formula	system	theory	energy relative to the P63mc (form 1) structure [meV/atom]
6H-zinc monosulfide	P63mc (form 2) before relaxation	PET-OMAD-S (machine-learned potential)	-0.35